Q: What does r2SCAN on r2SCAN+rVV10 geometries give for a surface Ru atom (bonded to 9 Ru, and to O and C of the adsorbate; level with the adsorbate-free surface's top heavy atom; one of 4 alike) beside intact adsorbed dicobalt hexacarbonyl tert-butylacetylene on adsorbate-free Ru(0001) (coverage 0.63 per nm²) (remark: partly dissociated, with a bond stretched by over 18%)?
A: The initial-state Bader charge of Ru (no core hole) is 0.17 e and the Bader charge of Ru with the core hole (hole charge included) is -0.13 e.